PBEsol on r2SCAN+rVV10 geometries predicts that perovskite SrTiO3 with 2 Sr replaced by Ca and 2 Ti by Hf in a supercell of 8 formula units (one quasi-random cell, stress-free, space group P1, pseudocubic axes a ≤ b ≤ c) (remark: not checked against measurements) has a mean Z*aa(Ti) of 6.52 e, an average Born dynamical charge of Ti along b of 6.52 e, an average Born effective charge of Ti along the c axis of 6.01 e, a mean Z*aa(Hf) of 6.44 e, an average Born dynamical charge of Hf along b of 6.43 e and an average Born effective charge of Hf along the c axis of 5.71 e.